r2SCAN+rVV10 predicts that polar orthorhombic (Pca21) HfO2 with Al on 6.25% of the cation sites and Nb on 6.25% of the cation sites ((001) film at 0% biaxial strain, one quasi-random Hf28Al2Nb2O64 cell) has an average Bader charge of O of -1.36 e.